Calculated properties

MgY2C2 (P-6m2), on the lattice of MgSc2C2 / GGA-PBE / average DOS within approximately ±0.2 eV of the Fermi level: 0.040 states/eV per atom
La2AlAs3 (P-6m2) / r²SCAN / average DOS within approximately ±0.2 eV of the Fermi level: 0.367 states/eV per atom
trigonal TiWC (P3m1, #156) / optB88-vdW / average DOS within approximately ±0.2 eV of the Fermi level: 0.351 states/eV per atom / average electron speed at the Fermi level: 2.179 10⁵ m/s
WN (P-6m2), on the lattice of WC / PBEsol+SOC / average DOS within approximately ±0.2 eV of the Fermi level: 0.546 states/eV per atom / average electron speed at the Fermi level: 6.293 10⁵ m/s
rhombohedral RuCoSi4 (R-3m, #166) / r²SCAN / average DOS within approximately ±0.2 eV of the Fermi level: 0.283 states/eV per atom
α-Ta2C (P-3m1, #164), under biaxial strain of -1% in the (0001) plane / GGA-PBEsol (remark: doubtful: the k-mesh, or the interpolation on it, may be too coarse) / average DOS within approximately ±0.2 eV of the Fermi level: 0.227 states/eV per atom / average electron speed at the Fermi level: 3.991 10⁵ m/s
tetragonal Ba2BiNbO6 (P4/mmm, #123), at 12 GPa / r²SCAN (remark: doubtful) / average DOS within approximately ±0.2 eV of the Fermi level: 0.131 states/eV per atom
hexagonal CeNiAs (P63/mmc, #194) / WC / average DOS within approximately ±0.2 eV of the Fermi level: 2.018 states/eV per atom / largest local magnetic moment (spin contribution): 0.000 μ_B